Computed values

rutile-type chromium dioxide by r2SCAN+U -> bulk over shear modulus 2.05, longitudinal sound speed 9.06 km/s, transverse sound speed 4.93 km/s, mean sound speed 5.50 km/s, Debye temperature 773 K, minimum lattice thermal conductivity 2.3 W/(m K)
MgCr6P4 in P-6m2 by r²SCAN -> bulk modulus 103 GPa
YAuGa in P6_3/mmc by r²SCAN -> mean Bader basin volume (Y) 15.4 Å³, mean Bader basin volume (Au) 28.1 Å³, mean Bader basin volume (Ga) 18.9 Å³
Ba3Pd in Imm2 by r2SCAN+rVV10 -> field gradient Vzz (Pd) 7.37 ×10²¹ V/m², field gradient's asymmetry (Pd) 0.19, quadrupole coupling size (Pd) 118 MHz, highest NQR line (Pd) 35.1 MHz